First-principles data

| crystal | case | theory | remark | +4/+3 trap level above the valence band edge of amorphous In2O3 [eV] | +3/+1 trap level above the valence band edge of amorphous In2O3 [eV] | +3/0 trap level above the valence band edge of amorphous In2O3 [eV] |
|---|---|---|---|---|---|---|
| missing In atom with 2 H atoms added, near the boundary of amorphous HfO2 on amorphous In2O3 | at a depth of 0.8 Å in amorphous In2O3 from interface 1 | hybrid DFT (HSE06) | one site in one model; the glass itself may hold the carrier; includes a wider rearrangement of the stack; involves a charge at which the stack's own anions bond to each other; this method missed its lab check | 0.96 | 1.06 | 1.20 |